With vdW-DF-cx, we obtain for a 2D sheet of HfSe₆TiZr [No. 149] (1 layer) an IP of 5.4 eV.
With DFT-PBE, we obtain for a neutral vacancy on the Al sublattice in ordered In₀.₅Al₀.₅P₀.₅As₀.₅ [No. 25] (32-atom cell) an average outward breathing displacement of the defect's nearest neighbours of -0.135 Å and a largest atomic shift in the host crystal of 0.250 Å.
Calculations on the (112̄0) facet of ordered In₀.₄Al₀.₆As₀.₈Sb₀.₂ [No. 160] (6.4 Å film) with DFT-PBE yield an average distance from each atom to its closest neighbor of 2.527 Å, a film thickness (nucleus to nucleus) of 5.021 Å and a shortest interatomic distance of 2.444 Å.
Calculations on ScInN2 [P4/mmm] with DFT-HSE06 yield a calculated E_gap of 1.7 eV.
Calculations on the (100) surface of Zr2Ti3N5 [C2/m] (18.0 Å film) with SevenNet-l3i5 (machine-learned potential) yield a γ_surf of 2.4 J m⁻².
Calculations on ordered In₀.₄Al₀.₆Sb [No. 8] with DFT-PBE yield a length of lattice vector a of 7.818 Å, a cell parameter along the b axis of 4.514 Å and a lattice parameter c of 18.63 Å.
Calculations on ordered Ba₀.₅Sr₁.₅ZrSnO₆ [No. 107] with rigid-ion Morse (force field) yield a cell volume per atom of 14 A^3/atom.
Calculations on CN₃Nb₄ [No. 8] with RPBE yield a D(E) averaged from about 0.4 eV below to about 0.4 eV above E_F of 0.354 states/eV per atom.